DFT results

N_O in amorphous In-Zn oxide (In:Zn = 1:1), avg. over sites by HSE06 hybrid DFT (remark: a learned potential made the glass; not checked against measurements, and a related check on crystals missed) => E(-1/+1) - E_VBM 1.49 eV
α-quartz SiO2 [P3221], C on Si's site next to interstitial H, in its lowest form at each charge by r2SCAN meta-GGA (remark: not checked against measurements) => E(-1/+1) - E_VBM 4.06 eV, rate of change with pressure of E_T − E_V for the (+1/-1) level 40 meV/GPa, rate of change with pressure of E_C − E_T for the (+1/-1) level 54 meV/GPa
cubic Y2O3 [Ia-3], Ru on Y's site, on the 8a site with 6 O neighbours at a mean 2.28 Å by DD-RSH-CAM (remark: less sure for a partly filled d or f shell; the host's gap may be too wide) => E(+1/+2) - E_VBM 2.66 eV, E_CBM - E(+1/+2) 4.42 eV, E(0/+1) - E_VBM 3.75 eV, E_CBM - E(0/+1) 3.33 eV, E(-1/0) - E_VBM 4.79 eV, E_CBM - E(-1/0) 2.29 eV
wurtzite GaN [P63mc], interstitial W, net spin 2 μB at charge +2 and 1 μB at charge +1, in a metastable form at charge +1 by DD-r2SCAN => E(+1/+2) - E_VBM 3.12 eV, E_CBM - E(+1/+2) 0.57 eV
gallium(III) arsenide (GaAs), Sr_Ga defect by DD-RSH-CAM (remark: spin-orbit coupling matters here, and is left out; a lower state may be missing; this method missed its lab check) => E(-1/0) - E_VBM 0.59 eV, E_CBM - E(-1/0) 0.98 eV
α-Al2O3 [R-3c], Fe on Al's site, net spin 3 μB at charge +2 and 2 μB at charge +1 by r2SCAN meta-GGA (remark: this method missed its lab check) => E(+1/+2) - E_VBM 0.41 eV, E_CBM - E(+1/+2) 6.74 eV
CuAu-ordered AlAs₂Ga, Mo_Ga defect, ordered alloy by r2SCAN with HSE06 band edges (remark: less sure for a partly filled d or f shell) => E(0/+1) - E_VBM 1.07 eV, E_CBM - E(0/+1) 0.78 eV, E(-1/0) - E_VBM 1.64 eV, E_CBM - E(-1/0) 0.21 eV
Re_W defect in a free-standing WSi₂N₄ monolayer by r2SCAN+rVV10 (remark: depends on the cell's size; such values missed their lab check) => E(0/+1) - E_VBM 1.64 eV, E_CBM - E(0/+1) 0.60 eV, absolute (+1/0) transition level (vacuum level = 0) -3.58 eV
rhombohedral Sb2Te3 [R-3m], Fe on Sb's site by r2SCAN+rVV10 with HSE06 band edges (remark: an unsure finite-size correction; spin-orbit coupling matters here, and is left out; less sure for a partly filled d or f shell; this method missed its lab check) => E(-1/0) - E_VBM 0.00 eV, E_CBM - E(-1/0) 0.43 eV
Hf_S point defect in suspended monolayer 2H-WS₂ by dielectric-dependent range-separated hybrid r2SCAN (remark: such values missed their lab check) => E(0/+1) - E_VBM 0.65 eV, E_CBM - E(0/+1) 2.28 eV, absolute (+1/0) transition level (vacuum level = 0) -5.78 eV, E(-1/0) - E_VBM 3.02 eV, E_CBM - E(-1/0) -0.09 eV, absolute (0/-1) transition level (vacuum level = 0) -3.42 eV
hawleyite (cadmium sulphide), P_S defect by DD-RSH-CAM (remark: a charge may not be stable; this method missed its lab check) => E(-1/0) - E_VBM 1.22 eV, E_CBM - E(-1/0) 1.46 eV; vs experimental value: CdS (P63mc): defect level above the valence band 600 meV (for P, acceptor), defect level above the valence band 120 meV, or 0.12 eV (for P, acceptor, shallower of two levels)
zinc(II) oxide (ZnO), Cuᵢ defect by HSE06 hybrid DFT (remark: a lower state may be missing; less sure for a partly filled d or f shell; the host's gap may be too narrow; this method missed its lab check) => E(+1/+2) - E_VBM 0.58 eV, E_CBM - E(+1/+2) 1.97 eV
a-InGaZnO₄ with interstitial O, avg. over sites by HSE06 hybrid DFT (remark: a learned potential made the glass; not checked against measurements, and a related check on crystals missed) => E(-2/0) - E_VBM 1.48 eV
tetragonal zirconium dioxide, Sr_Zr defect by HSE06 hybrid DFT (remark: the host's gap may be too narrow) => E(-2/0) - E_VBM 1.60 eV, E_CBM - E(-2/0) 4.14 eV
carbon (C) [Fd-3m, cubic], Ag_C defect, lowest-energy configuration for each charge state by DD-r2SCAN (remark: the spin is unsure) => E(-1/0) - E_VBM 3.58 eV, rate of change with pressure of E_T − E_V for the (0/-1) level 3 meV/GPa, rate of change with pressure of E_C − E_T for the (0/-1) level 2 meV/GPa
Ni_Mo point defect in suspended monolayer 2H-MoTe₂ by r2SCAN+rVV10+SOC (remark: such values missed their lab check) => E(-1/0) - E_VBM 0.66 eV, E_CBM - E(-1/0) 0.38 eV, absolute (0/-1) transition level (vacuum level = 0) -4.29 eV, E(-2/-1) - E_VBM 1.35 eV, E_CBM - E(-2/-1) -0.32 eV, absolute (-1/-2) transition level (vacuum level = 0) -3.59 eV
tetragonal BTO [P4mm, tetragonal], Asᵢ defect by HSE06 hybrid DFT (remark: the perfect host is probably unstable at 0 K; a lower state may be missing; an unsure finite-size correction; a charge may not be stable; the host's gap is unsure; this method missed its lab check) => E(+4/+5) - E_VBM 1.11 eV, E_CBM - E(+4/+5) 2.26 eV
aluminum arsenide (AlAs), Ru_Al defect by HSE06 hybrid DFT (remark: less sure for a partly filled d or f shell; a charge may not be stable) => E(-2/-1) - E_VBM 2.07 eV, E_CBM - E(-2/-1) 0.02 eV
an extra Mg atom in amorphous SiO2 of low density, mean over cells' lowest sites by r2SCAN+rVV10 on r2SCAN geometries (remark: not checked against measurements; the glass is a bond-switching model) => E(0/+2) - E_VBM 3.28 eV
Se at the Mo site of a free-standing 2H-phase Janus MoSSe monolayer by r2SCAN+rVV10+SOC (remark: such values missed their lab check) => E(0/+1) - E_VBM 0.05 eV, E_CBM - E(0/+1) 1.55 eV, absolute (+1/0) transition level (vacuum level = 0) -5.77 eV, E(-1/0) - E_VBM 1.15 eV, E_CBM - E(-1/0) 0.45 eV, absolute (0/-1) transition level (vacuum level = 0) -4.66 eV
Nb substituting for Mo in an isolated 2H-MoS₂ monolayer biaxially stretched by 2% by HSE06 hybrid DFT (remark: such values missed their lab check) => E(0/+1) - E_VBM -0.25 eV, E_CBM - E(0/+1) 2.00 eV, absolute (+1/0) transition level (vacuum level = 0) -6.53 eV, E(-1/0) - E_VBM 0.60 eV, E_CBM - E(-1/0) 1.15 eV, absolute (0/-1) transition level (vacuum level = 0) -5.67 eV
Ir_W point defect in suspended monolayer 2H-WSe₂ by r2SCAN+rVV10+SOC (remark: such values missed their lab check) => E(+1/+2) - E_VBM -0.68 eV, E_CBM - E(+1/+2) 2.09 eV, absolute (+2/+1) transition level (vacuum level = 0) -5.77 eV, E(0/+1) - E_VBM 0.31 eV, E_CBM - E(0/+1) 1.10 eV, absolute (+1/0) transition level (vacuum level = 0) -4.78 eV
Si2ON2 [Cmc21], interstitial Au by HSE06 hybrid DFT (remark: a lower state may be missing; spin-orbit coupling matters here, and is left out; the carriers may be the host's own; less sure for a partly filled d or f shell; the host's gap may be too narrow; this method missed its lab check) => E(0/+1) - E_VBM 3.70 eV, E_CBM - E(0/+1) 2.90 eV, E(-1/0) - E_VBM 4.05 eV, E_CBM - E(-1/0) 2.55 eV
zinc-blende InP [F-43m], interstitial W by HSE06 hybrid DFT (remark: a lower state may be missing; spin-orbit coupling matters here, and is left out; less sure for a partly filled d or f shell; this method missed its lab check) => E(+1/+2) - E_VBM 0.88 eV, E_CBM - E(+1/+2) 0.53 eV